First-principles data

We ran r2SCAN meta-GGA on Y3Tl3S3TeSe2 (space group Cm) and found that its average distance from Y to its 6 nearest neighbors is 2.855 Å.